Ge8S4TeSe3 (space group Cm) was studied in rev-vdW-DF2, where its mean electron effective mass equals 0.24 electron masses.
LiSr3AsO6 (space group R-3c) was studied in r²SCAN, where its mean electron effective mass equals 0.48 electron masses.